With r²SCAN + SOC, we obtain for InGeSe3 in P-31m, trigonal (remark: The undoped crystal's own electrons and holes change the coefficient by 10 μV/K or more up to 10¹⁸ per cm³ at 900 K, and the second set's often at heavier doping and lower temperature too. Those values hang on the gap, and on giving electrons and holes the same relaxation time. r2SCAN usually makes a gap too narrow. HSE06 gives these bands a gap of 1.38 eV) a 600 K conductivity-to-relaxation-time ratio (undoped) of 0.00030 ×10¹⁸ per Ω m s and a 900 K conductivity-to-relaxation-time ratio (undoped) of 0.015 ×10¹⁸ per Ω m s.
With r²SCAN + SOC, we obtain for TlDyTe2 in R-3m, rhombohedral (remark: The undoped crystal's own electrons and holes change the coefficient by 10 μV/K or more up to 10¹⁸ per cm³ at 900 K, and the second set's often at heavier doping and lower temperature too. Those values hang on the gap, and on giving electrons and holes the same relaxation time. r2SCAN usually makes a gap too narrow. In the DFT code and without spin-orbit coupling, HSE06 gives these bands a gap of 0.95 eV) an intrinsic a-axis conductivity normalised by the relaxation time τ at 600 K of 0.015 ×10¹⁸ per Ω m s, an intrinsic a-axis conductivity normalised by the relaxation time τ at 900 K of 0.21 ×10¹⁸ per Ω m s, a conductivity-to-relaxation-time ratio (undoped, c direction, 600 K) of 0.014 ×10¹⁸ per Ω m s and a conductivity-to-relaxation-time ratio (undoped, c direction, 900 K) of 0.19 ×10¹⁸ per Ω m s.